Task: estimate the vdW-DF-cx result for Zn₆SeTe₅ (P3m1) (uniaxial strain ∥ [1-100]: -2%).
Answer: electron band mass 0.12 m_e

Q: What does DFT-r2SCAN give for NbVO5 (Cm)?
A: The electron band mass is 1.56 m_e.

Task: estimate the TPSS result for Li₆O₂ClBr (P4/mmm) (biaxial ε∥ = +2%, (001) plane) (remark: doubtful).
Answer: electron band mass 0.44 m_e

Task: estimate the PBE+D4 result for BiBaO₂Cl (Cmcm) (biaxial ε∥ = -1%, (001) plane) (remark: doubtful).
Answer: electron band mass 0.73 m_e

Q: What does DFT-PBEsol give for La₂NAs (P3m1)?
A: The electron band mass is 0.33 m_e.

Q: What does PBE+D3(BJ) give for GaIn₃Te₂S₂ (P3m1) (biaxial ε∥ = -0.75%, (0001) plane)?
A: The electron band mass is 0.10 m_e.

Q: What does DFT-PBE give for ordered Cd₀.₁₂₅Zn₀.₈₇₅Te (R3m) (biaxial ε∥ = -1%, (0001) plane)?
A: The electron band mass is 0.08 m_e.

Task: estimate the DFT-PBEsol result for MgZnO2 (Cm) (+1.2% uniaxial strain along [010]).
Answer: electron band mass 0.26 m_e

Q: What does DFT-PBEsol give for InAl₂GaO₆ (R3) ([1-100], [0001] shear strain component = +2.25%) (remark: doubtful: the differences between the cells may be largely numerical noise or rounding)?
A: The electron band mass is 0.29 m_e.

Q: What does GLLB-SC give for HfCs₂S₃ (P2₁/m) (uniaxial strain ∥ [001]: -0.75%)?
A: The electron band mass is 0.83 m_e.

Q: What does DFT-PBEsol give for Hf₂ZrBa₃O₉ (P-3m1)?
A: The electron band mass is 0.48 m_e.

Task: estimate the MS2 result for AlInYN₃ (C2/m).
Answer: electron band mass 0.17 m_e

Q: What does DFT-PBE give for chromous fluoride (P2₁/c) (uniaxially strained by +2.25% along [100], zero transverse strain)?
A: The electron band mass is 2.61 m_e.

Task: estimate the DFT-PBEsol result for TaBiPb₂O₆ (R-3).
Answer: electron band mass 0.69 m_e

Task: estimate the DFT (LDA) result for Mo4SeTe7 (P3m1) (remark: doubtful).
Answer: electron band mass 0.57 m_e

Q: What does vdW-DF2 give for ZnCd₄MgS₆ (P3m1) (biaxial ε∥ = -2.4%, (10-10) plane)?
A: The electron band mass is 0.17 m_e.